Q: What does TASK give for near-interface In_Si in the Si₄O₅N₂/Si(001) system (3.4 Å deep in Si, measured from interface 1) (remark: one site in one model; shallow levels aren't counted)?
A: The stable charge state throughout the Si band gap is -1 e.

Task: estimate the TASK result for the O interstitial near the SiO₂/Si(001) interface (model 2) (0.1 Å into the Si from interface 1, bonded to 2 Si at charge 0) (remark: one site in one model; shallow levels aren't counted).
Answer: stable charge state throughout the Si band gap 0.00 e

Q: What does HSE give for oxygen vacancy near the HfO₂/Si(001) interface (2.7 Å deep in a-HfO₂ from interface 1 (top (001) surface of Si)) (remark: one site in one model; shallow levels aren't counted; a nearby site is lower; a lower state of another sort isn't counted; a lower structure may be missing)?
A: The stable charge state throughout the Si band gap is 2 e.

Task: estimate the r²SCAN result for Zr on Si's site near the interface of Hf0.5Zr0.5O2/SiO2 on Si(001) (0.4 Å into a-SiO₂ from interface 3, where SiO₂ meets Hf₀.₅Zr₀.₅O₂ (second interface), site with 4 bonds to O) (remark: one site in one model; shallow levels aren't counted).
Answer: stable charge state throughout the Si band gap 0.00 e

Task: estimate the TASK result for an O vacancy with added H and OH near the interface of HfO2/SiO2 on Si(001) (0.1 Å deep in a-SiO₂ from interface 1 (top (001) surface of Si)) (remark: one site in one model; shallow levels aren't counted; a lower structure may be missing).
Answer: stable charge state throughout the Si band gap 0.00 e

Q: What does TASK give for oxygen vacancy near the Si₂N₂O/Si(001) interface (within a-Si₂N₂O, 1.9 Å beyond interface 1, first shell of 2 Si) (remark: one site in one model; shallow levels aren't counted)?
A: The stable charge state throughout the Si band gap is 0.00 e.

Q: What does TASK give for V_O near the interfaces of an Al₂O₃/SiO₂ bilayer on Si(001) (within amorphous SiO₂, 2.2 Å from interface 3 (second SiO₂/Al₂O₃ boundary), site bound to 1 Al + 1 Si) (remark: one site in one model; shallow levels aren't counted)?
A: The stable charge state throughout the Si band gap is 0.00 e.